Calculated properties

When In2AlCrTe6 (space group C2/c) is calculated with r²SCAN+rVV10, the absolute local spin moment on Cr including SOC is 3.22 μ_B.

We ran r²SCAN+rVV10 on Ba2PuS6 (space group P42/nmc, #137) and found that its absolute local spin moment on Pu including SOC is 3.86 μ_B.

When TlAm2I6 (space group P-31m) is calculated with r²SCAN+rVV10, the absolute local spin moment on Am including SOC is 6.18 μ_B and the total spin magnetic moment with spin-orbit coupling is 12.72 μB per formula unit.

When RaPuCl6 (space group R-3) is calculated with r²SCAN+U, the absolute local spin moment on Pu including SOC is 3.68 μ_B and the total spin magnetic moment with spin-orbit coupling is 3.84 μB per formula unit.

We ran r²SCAN on Li4PbRhO6 (space group C2, #5) and found that its absolute local spin moment on Rh including SOC is 0.53 μ_B and its total spin magnetic moment with spin-orbit coupling is 0.98 μB per formula unit.

We ran r²SCAN+rVV10 on Na3PaHf2Te6 (space group P-1) and found that its absolute local spin moment on Pa including SOC is 1.11 μ_B and its absolute local spin moment on Hf including SOC is 0.46 μ_B.

When NiFe2I6Br2 (space group P-3, #147) is calculated with r²SCAN+U+rVV10, the absolute local spin moment on Ni including SOC is 1.46 μ_B, the absolute local spin moment on Fe including SOC is 3.72 μ_B, the absolute local spin moment on Br including SOC is 0.17 μ_B and the total spin magnetic moment with spin-orbit coupling is 7.95 μB per formula unit.

When MnIr3Zn2 (space group Cmmm, #65) is calculated with r²SCAN, the absolute local spin moment on Mn including SOC is 3.34 μ_B.

We ran r²SCAN+U+rVV10 on Tl3Cr2Cl9 (space group P63/mmc, #194) and found that its absolute local spin moment on Cr including SOC is 2.67 μ_B.

When UFe3B2 (space group P6/mmm) is calculated with r²SCAN, the absolute local spin moment on U including SOC is 1.80 μ_B, the absolute local spin moment on Fe including SOC is 1.28 μ_B and the total spin magnetic moment with spin-orbit coupling is 1.37 μB per formula unit.

We ran r²SCAN on NbFeIr (space group Imma, #74) and found that its absolute local spin moment on Nb including SOC is 0.31 μ_B, its absolute local spin moment on Fe including SOC is 2.67 μ_B and its total spin magnetic moment with spin-orbit coupling is 2.30 μB per formula unit.

When Mg2CrWO6 (space group P21/c) is calculated with r²SCAN+U, the absolute local spin moment on Cr including SOC is 2.48 μ_B, the absolute local spin moment on W including SOC is 0.44 μ_B and the total spin magnetic moment with spin-orbit coupling is 3.97 μB per formula unit.